DFT results

r²SCAN+rVV10 with HSE06 band edges predicts that Hf3Al3C5 (0001) on top of CaS (100) (remark: this method failed a lab check: a barrier's change between two metals on one substrate) has an electron barrier height of 0.257 eV and a hole barrier height of 3.14 eV. r²SCAN+rVV10 with HSE06 band edges predicts that the NbS2–single-layer WSe2 interface (remark: this method failed a lab check: a barrier's change between two contacts, against spectra) has an electron barrier height of 1.91 eV and a hole barrier height of -0.157 eV. HSE06 + spin-orbit coupling gives an In0.5Ga0.5As0.9375Sb0.0625/AlSb0.4375As0.5625 heterostructure, (001) orientation, at the in-plane lattice constant of InP a conduction band step from In0.5Ga0.5As0.9375Sb0.0625 to AlSb0.4375As0.5625 of 0.821 eV, a valence band step from AlSb0.4375As0.5625 to In0.5Ga0.5As0.9375Sb0.0625 of 0.169 eV, a computed E_g(In0.5Ga0.5As0.9375Sb0.0625) of 0.562 eV and a computed E_g(AlSb0.4375As0.5625) of 1.55 eV. r²SCAN+rVV10 predicts that PbI2 (0001) [4H polytype] on top of CsICl2 (01-12), coincidence cell 2 has a work of separation (WoS) of 0.145 J m⁻², a minimum atom–atom distance between film and substrate of 3.49 Å and a dipole-induced potential shift at the interface of -0.152 eV. r²SCAN+rVV10 with HSE06 band edges gives I41/amd HfSiO4(110) on Pnma Mg2SiO4(100) a valence band step from Mg2SiO4 to HfSiO4 of -2.87 eV and a conduction band step from Mg2SiO4 to HfSiO4 of -2.37 eV. r²SCAN+rVV10 predicts that NaCl-type mercuric oxide has a computed band gap of 0.00 eV. When HgO (montroydite, Pnma) is measured, the band gap is 1.9 eV. r²SCAN+rVV10 predicts that P4/nmm BaHfN2(001) on Fm-3m LiF(100) has a work of separation (WoS) of 0.560 J m⁻², a minimum atom–atom distance between film and substrate of 2.20 Å and a dipole-induced potential shift at the interface of -1.32 eV. r²SCAN+rVV10 gives Sb (0001) on top of cubic ZnS (110) (remark: this method failed a lab check: work of separation) a work of separation (WoS) of 0.315 J m⁻². r²SCAN+rVV10 with HSE06 band edges gives MgAl2S4/HfNBr bilayer a conduction band step from HfNBr to MgAl2S4 of 1.10 eV. r²SCAN+rVV10 gives P2O5 (100) on top of ZnSe (110) a work of separation (WoS) of 0.183 J m⁻², a minimum atom–atom distance between film and substrate of 2.28 Å and a dipole-induced potential shift at the interface of -0.226 eV. r2SCAN predicts that SnZr4In3Te4 (P-42m) has a crystallographic density D_x of 7.61 g/cm3, an energy above the lowest-energy combination of other phases of 27 meV per atom, an E_coh of 4.26 eV/atom and a Fermi-level density of states of 0.33 per eV per atom. r²SCAN+rVV10 with HSE06 band edges predicts that Cs (110) on top of BP (110) (remark: this method failed a lab check: a barrier's change between two metals on one substrate) has an electron barrier height of 0.618 eV and a hole barrier height of 1.33 eV. r2SCAN predicts that ReW3Zr2 (R-3m) has an E_f of -0.23 eV/atom. r²SCAN+rVV10 predicts that La2Si2O7 (011) on top of cubic LaAlO3 (110) has a work of separation (WoS) of 1.22 J m⁻², a minimum atom–atom distance between film and substrate of 1.87 Å and a dipole-induced potential shift at the interface of -3.42 eV. r²SCAN+rVV10 with HSE06 band edges predicts that the NiTe2–single-layer ZrS3 interface (remark: this method failed a lab check: a barrier's change between two contacts, against spectra) has an electron barrier height of 0.224 eV and a hole barrier height of 1.80 eV. r²SCAN+rVV10 with HSE06 band edges predicts that Ag (111) on top of CaWO4 (101) (remark: this method failed a lab check: a barrier's change between two metals on one substrate) has an electron barrier height of 2.18 eV and a hole barrier height of 3.40 eV.